Computed values

At the HSE06 on r2SCAN geometries level, an In atom (bonded to 6 O; 2.64 Å from the defect) at interstitial H (charge +1; as a hydroxyl; nearest metals In at 2.6 Å, In at 2.6 Å, In at 2.7 Å, Zn at 2.8 Å and Zn at 2.9 Å) in amorphous In-Zn oxide (In:Zn = 2:1) (remark: such values missed their lab check, which had only other elements; a learned potential made the glass; the sign means little, as η is near 1) shows an indium-115 quadrupolar coupling C_Q of -118 MHz.
According to rev-vdW-DF2, the dissociation of adsorbed Ir(CH2CHCH2)3 into adsorbed Ir(CH2CHCH2)2(CH2CCH2) and H on CO-precovered Ir(111) (5.6 CO per nm²) (A = 1.61 nm²) (remark: this method missed its lab check on clean surfaces' barriers; the barrier may be too low, as DFT didn't follow the whole path; any barrier to entering the layer is left out) has a transition-state energy relative to the gas-phase reactant of -0.62 eV.
According to rev-vdW-DF2, the band of the rock of CH3 bonded to Si (the highest in wavenumber of 4 such; 3 modes per cell) at the reacting site after the step SiMe3Cl → SiMe3* + Cl* on bare α-Al2O3(0001) (1.4 nm² cell) (remark: such values missed their lab check in r2SCAN+rVV10; other bonds also changed, which the equation doesn't show; the product may have lower forms) has an intensity-weighted harmonic frequency ΣI_iω_i/ΣI_i of 841 cm⁻¹.
According to DFT (r2SCAN), substitutional Fe on an In site near the amorphous HfO2/amorphous In2O3 interface (in the amorphous In2O3, 3.0 Å away from interface 1) (remark: one site in one model; one charge is only metastable; the glass itself may hold the carrier; includes a wider rearrangement of the stack; involves a charge at which the stack's own anions bond to each other) has a thermodynamic transition level ε(+4/+3) relative to the valence band maximum of amorphous In2O3 of -0.43 eV.
According to rev-vdW-DF2, the SiH3Cl* → SiH2Cl* + H* step on CoSi2(111) with Si termination and 3.4 EtCp per nm² preadsorbed (A = 1.49 nm²) (remark: this method missed its lab check on clean surfaces' barriers; the layer has a lower arrangement that the search missed; DFT didn't follow the whole path) has an Ea from the adsorbed reactant of 1.30 eV and a transition-state energy relative to the gas-phase reactant of 0.96 eV.
According to hybrid DFT (HSE06), the vacancy-P pair (VC–PSi) in 3C-carborundum in F-43m, #216 (3C polytype, charge +2, spin 1/2, about C3v symmetry, nucleus: Si with 4 C at 1.88 to 1.89 Å, 4.43 Å from the atom with the most spin, mean of 3 alike) (remark: the isotropic part lacks core polarization) has a ²⁹Si a_iso of -5.52 MHz and an anisotropic part b of the silicon-29 hyperfine interaction (where A∥ = a + 2b) of -0.45 MHz.
According to optB88-vdW//rev-vdW-DF2, the reaction Ru(C6H6)(tmm)* → Ru(CH2C(CH)CH2)(C6H6)* + H* on Ru(0001) precovered with 7.5 NH per nm² (1.59 nm² cell, tmm: trimethylenemethane) (remark: the same calculation in rev-vdW-DF2 missed its lab check on clean surfaces' barriers; the layer has a lower arrangement that the search missed; any barrier to entering the layer is left out) has a transition-state energy relative to the gas-phase reactant of -0.05 eV.
At the DFT (r2SCAN) level, an O atom (bonded to 3 Ga; 2.60 Å from the defect) at interstitial H (charge -1; as a hydroxyl; nearest metals Ga at 2.4 Å, Ga at 2.5 Å, Ga at 2.6 Å, Ga at 3.1 Å and Ga at 3.2 Å) in amorphous Ga-Zn oxide (Ga:Zn = 5:1) (remark: such values missed their lab check; a learned potential made the glass; metals trap two of the electrons; includes a lasting rearrangement of the glass) shows an electric quadrupole coupling constant C_Q of the O-17 nucleus of 5.44 MHz and an asymmetry parameter η of the electric field gradient tensor of 0.58.
According to ωB97M-V/SMD//B3LYP-D4, the reaction in which H2O2 oxidizes the Si-Si bond of the silicon model cluster SiF3-SiH2F in water (1 M etchant, +3 explicit H2O, multi-step oxidation) (remark: this method missed its lab check) has an electronic energy of the exit-channel complex relative to the separated-reactant asymptote of -639.0 kJ/mol.
At the G0W0@ωB97X-D3(BJ)//ωB97X-D3(BJ) level, gaseous TiCl3(dmp) (name: trichloro(3-dimethylaminopropyl)titanium) (remark: not checked against measurements) shows an EB of occupied level 1 (numbered from the HOMO, degenerate levels grouped) of 9.7 eV, an EB of occupied level 2 (numbered from the HOMO, degenerate levels grouped) of 10.5 eV, an EB of occupied level 3 (numbered from the HOMO, degenerate levels grouped) of 10.6 eV, an EB of occupied level 4 (numbered from the HOMO, degenerate levels grouped) of 11.0 eV, an EB of occupied level 5 (numbered from the HOMO, degenerate levels grouped) of 11.3 eV and an EB of occupied level 6 (numbered from the HOMO, degenerate levels grouped) of 11.7 eV.
According to HSE06//r2SCAN+rVV10, the hydroxylated, reconstructed SrO-terminated (001) surface of tetragonal SrTiO3, with OH bridging two Sr and lattice OH, after replacing 1.7 OH per nm² by Cl (cell area 1.21 nm²) has a highest occupied energy level in the top half of the slab with respect to vacuum of -7.06 eV and a LUMO energy of the top half of the slab with respect to the vacuum level of -3.38 eV.
At the rev-vdW-DF2//r2SCAN+rVV10 level, the reaction SbH3(g) → SbH2* + H* (dissociative adsorption; SbH2 goes to the Ga atom and H to the P atom) at two bonded surface atoms (bare Ga and bare P) on clean GaP(110) (1.25 nm² cell) (remark: r2SCAN+rVV10 missed its lab check on barriers) shows an E(TS) − E(adsorbed reactants) of 0.98 eV, a transition-state energy relative to the separated reactants of 0.33 eV and a reverse activation barrier Ea,r of 1.39 eV.